We ran DFT-PBEsol on Ag solute at the Σ11 (332)/[1-10] symmetrical tilt grain boundary of bcc Mo (Γ = 1/0.93 atoms/nm²) (remark: the same calculation in r2SCAN missed its lab check) and found that its solute binding energy at the most stable site relative to a substitutional site in bulk Mo, negative if bound is -0.91 eV.